Simulation summary

NaLiSbNbS6 [R3], [0001] axis strained uniaxially by +3% by PET-OMAD-S (machine-learned potential) -> energy relative to the unstrained cell 1.714 meV/atom, uniaxial stress, positive in tension 0.720 GPa
Au2Zr [I4/mmm] by r2SCAN -> density of states within about 0.2 eV of the Fermi level 0.547 states/eV per atom, mean Fermi velocity 2.581 10⁵ m/s
CsNaF2 [P4/mmm] by r2SCAN+D3(BJ) -> formation energy -2.66 eV/atom
YGa2InN4 [P3m1] by PW91 -> hole mass (harmonic mean over directions) 0.661 m_e
Pt4MgNa [P-6] by SevenNet-0 (machine-learned potential) -> lowest optical phonon at the zone centre (negative if imaginary) 58.23 cm⁻¹
Ti2Cl3I3 [Pm], +2.25% uniaxial strain along [010] by RPBE -> largest spin moment on one atom 0.000 μB
cubic perovskite ZrSrO3 by LDA -> mean electron effective mass 0.47 m_e
ZnSe2O5 [Pbcn] by PBE -> calculated band gap 3.11 eV
ZnGeH6 [Imma] by PBE -> lattice constant a 6.458 Å, lattice constant b 6.736 Å, lattice constant c 9.423 Å, density 2.334 g/cm³, mean distance to the nearest neighbour 1.690 Å
NiCs4Ge2O7 [P-1] by r2SCAN -> net magnetic moment 0.00 μB/atom
GaSb [P4/nmm], with the lattice vectors of AlSb by rev-vdW-DF2 -> mean distance to the nearest neighbour 3.044 Å, mean distance from the Ga site to its 12 nearest neighbours 3.083 Å
Zn4MgO5 [C2/m], [001] axis strained uniaxially by +0.75% by PBEsol -> volume 9.7 Å³/atom
Sn5ZnO6 [P4mm] by PBE+D3(BJ) -> hole mass (harmonic mean over directions) 1.257 m_e
TlSbO3 [R-3] by HSE06 -> calculated smallest direct gap 3.487 eV
cubic ScN, (001) plane strained biaxially by -3%, remaining dimensions unchanged by PBEsol -> lowest optical phonon at the zone centre (negative if imaginary) 276.5 cm⁻¹
TiAl2PbO6 [R32], at a pressure of 6 GPa by LDA -> calculated band gap 0.72 eV